Computed values

## tetragonal MgAu5As (space group No. 123)
r²SCAN results
formation energy from the elements: -0.14 eV/atom

## scheelite-type silver periodate
r²SCAN results
formation energy from the elements: -0.12 eV/atom